DFT results

Within OFR2, Ge₃Sn₂Pb₃ [Fmm2] (remark: doubtful: it includes the strain energy of another functional's geometry) is found to have an energy relative to the composition-weighted average of Ge₃Sn₅ and Ge₃Pb₅ in their Fmm2 forms of 17.14 meV/atom.